DFT results

| compound | symmetry | system | theory | remark | formation energy (Ru-rich) [eV] | formation energy (Si-rich) [eV] |
|---|---|---|---|---|---|---|
| RuSi | Pm-3m | neutral Si vacancy, rich limits set by the pure elements or spontaneous vacancies, ignoring other compounds | RPBE on r2SCAN geometries | not checked against measurements | 0.00 | 0.47 |